Na₂CaLuF₈ [I-4m2] by r²SCAN -> ρ × λ (worst axis) 55.0 ×10⁻¹⁶ Ω m², current spin polarization -100 %